Computed values

Within r2SCAN+rVV10, an N atom (in NH3, which has no bond to the surface; bonded to 3 H; accepting an H bond from N, donating an H bond to N) of reacted NH2 (turned into NH3 (with H from the slab, with no bond to the surface)) on TiN(111), with a full layer of NH in the places of the next N (coverage 1.08 per nm²) (remark: an idealized termination; other products may be lower) is found to have a shortest bond length N-H of 1.01 Å, a longest bond length N-H of 1.03 Å, a hydrogen-bond length from H to its acceptor (accepted from N) of 2.33 Å, a hydrogen-bond length from H to its acceptor (donated to N) of 2.08 Å and a height above the adsorbate-free surface's top heavy atom of 2.7 Å. A surface N atom (bonded to 3 H and Ga; donating 2 H bonds to N, donating an H bond to O; 0.1 Å below the adsorbate-free surface's top heavy atom) beside reacted HCOOH (split into CHO2 (with no bond to the surface) and H (on N)) on GaN(0001) with its top Ga layer fully capped by NH$_{2}$ and NH$_{3}$ in a 3:1 ratio (coverage 0.95 × 10¹⁴ cm⁻²) was studied in r2SCAN+rVV10 (remark: the slab has an unscreened polarization field; other products may be lower), where its shortest bond length N-H equals 1.02 Å, its longest bond length N-H equals 1.05 Å, its bond length N-Ga equals 1.97 Å, its shortest hydrogen-bond length from H to its acceptor (donated to N) equals 1.86 Å and its hydrogen-bond length from H to its acceptor (donated to O) equals 1.67 Å.